Simulation summary

At the r2SCAN level, the Li-Mn pair (Li(Ga)–Mn(Ga)) in hexagonal gallium nitride (charge -1, Cs symmetry, local vibrational mode: the 2nd highest of 7, in a phonon gap) (remark: its lab check passed, but had no case like this) shows a harmonic wavenumber of 523 cm-1. At the r2SCAN+rVV10 level, Sn on Se's site in alpha-GeSe in Pnma shows a Bader charge of the Sn atom (defect charge +4) of 0.76 e and a Bader charge of the Sn atom (defect charge +2) of 0.66 e. At the r2SCAN with a full core hole level, an O atom (neighbours Zn at 1.87 Å (which has 3 O), Zn at 1.94 Å (4 O), Zn at 2.03 Å (4 O), Zn at 2.14 Å (4 O); 2.28 Å from the defect) at an O vacancy (charge +2; the missing O was bonded to 1 In and 2 Zn; nearest metals Zn at 2.1 Å, Zn at 2.1 Å, In at 2.5 Å, In at 3.4 Å and Zn at 3.5 Å) in amorphous indium zinc oxide with an atomic In:Zn ratio of 1:1 (remark: such values missed their lab check; a learned potential made the glass) shows a shift of the onset of the O K-edge absorption (relative to the same atom without the defect) of -0.19 eV and a shift of the centroid of the O K-edge absorption (relative to the same atom without the defect) of -0.05 eV. According to r2SCAN+rVV10, SiMe2(NMe2)2 adsorbed on 4H-SiC(0001), with one H on each top Si atom (coverage 1.02 per nm², intact) has a shortest nonbonded distance from adsorbate H to surface H of 2.28 Å and a largest change in Si-N bond length on adsorption of 0.010 Å.